r²SCAN run on monoclinic Au1 F6 O3 Ru2 in Cm, #8 finished: Au spin moment magnitude (with SOC) = 0.50 μ_B, total spin magnetic moment with spin-orbit coupling = 0.94 μB per formula unit